Calculated properties

Compound; Symmetry; Functional; Formation enthalpy [eV atom⁻¹]
intermetallic Ta5VW6; #71; r²SCAN; -0.07